Simulation summary

Within r²SCAN, averaged at 300 K, over all directions, cubic MgSiO3 perovskite is found to have a direction-averaged hole mass of 1.44 mₑ.
orthorhombic Ga2AlN3 [Imm2, orthorhombic] was studied in derived from AMSET without the carriers' screening of phonons (r²SCAN's bands fitted to HSE06's, with spin-orbit coupling), and from the phonons' Boltzmann equation (r²SCAN), where its figure of merit zT at 600 K and optimal hole doping, with κl scaled from its 300 K value equals 0.0174.
Within DFT (r2SCAN), the (010) surface of LiMg3Hg [Cmcm] is found to have a γ_surf of 0.85 J/m².
orthorhombic Ba2MnTe3 [Pnma, orthorhombic] was studied in Boltzmann equation in r²SCAN+rVV10 (remark: without scattering by spins), where its ratio of maximum to minimum directional lattice thermal conductivity at 300 K from the Boltzmann transport equation with the r2SCAN functional equals 1.73, its κ_lat along the lowest-conductivity axis (T = 300 K, BTE, r²SCAN) equals 1.08 W/mK and its direction-averaged lattice thermal conductivity κL at 300 K from dispersion-corrected r2SCAN equals 1.37 W/mK.
The (100) surface of zinc-blende CdSe [F-43m] was studied in r²SCAN+rVV10, where its γ_surf equals 0.58 J/m².
orthorhombic Sr(N3)2 [Fddd, orthorhombic] was studied in a calculation of effective masses (r²SCAN on HSE06's structure, without spin-orbit coupling), where its magnitude of the exchange splitting of the conduction band edge equals 0.00 eV, its splitting between the lowest and next conduction bands at the conduction band minimum equals 0.65 eV, its smallest separation ΔE_min to the next band for near-edge hole states equals 0.00 eV, its effective hole mass mh* along the direction of smallest mass equals 2.46 mₑ, its hole effective mass in the heaviest direction equals 43.61 mₑ and its energy separation between the VBM and the opposite-spin valence band edge equals 0.00 eV.
Er3AsS2 [Immm] was studied in Meep, on r²SCAN, where its ER of the wire-grid polarizer (WGP) at 248 nm equals 29.2 dB and its transmittance of the wire-grid polariser at a wavelength of 248 nm equals 46 %.
orthorhombic Y3Pd2Si3 [Cmcm, orthorhombic] was studied in DFT (r2SCAN), where its calculated band gap Eg equals 0.00 eV.
Within hybrid DFT (HSE06), monoclinic BeGa2O4 [P2_1/m, monoclinic] is found to have a calculated band gap Eg of 4.68 eV.
triclinic Al2Sn4O10(O2) [P-1, triclinic] was studied in a fit to the RPA's screening (on r²SCAN's bands), where its inverse screening length equals 1.32 Å⁻¹.
cubic Cu4HfTe4 [P-43m, cubic] was studied in DFT (r2SCAN), where its magnetic moment equals 0.00 Bohr magnetons per atom.
monoclinic ZrO2 was studied in HSE06 with independent particles, at 248 nm, where its HSE06 birefringence at 248 nm (if below the direct band gap) equals 0.149 and its sub-direct-gap refractive index at 248 nm calculated with the HSE06 hybrid functional equals 2.38.